Calculated properties

Calculations on the Sr(111)/B-ended HfB2(0001) interface with r²SCAN+rVV10 yield a work of adhesion (limited to the metal's work of cohesion) of 0.97 J/m^2.
With r²SCAN+rVV10, we obtain for the Sb(0001)/B-ended ScB2(0001) interface a work of adhesion (limited to the metal's work of cohesion) of 0.43 J/m^2.